Computed values

| Compound | Space group | System | Theory | Result |
|---|---|---|---|---|
| FeGe | C2/m | dilute Be solute | r²SCAN | heat of solution of Be 0.13 eV; heat of solution of Be at saturation 0.43 eV; change of volume by one atom of Be -7.3 Å³ |
| Ba8Sr8Ca8Mo7SeO48 | F-43m | - | r²SCAN | density 5.29 g/cm³; energy above competing phases 35 meV/atom; cohesive energy 5.65 eV/atom |
| Na5Gd4Si4O16F | I-4 | - | an estimate of Ce³⁺'s light (r2SCAN+U ΔSCF and a learned potential's force constants) | estimated Stokes shift of Ce³⁺ 0.61 eV; estimated width of each of Ce³⁺'s two emission bands at 300 K 309 meV |
| LiCaP | Pnma | - | HSE06 | computed band gap 2.00 eV |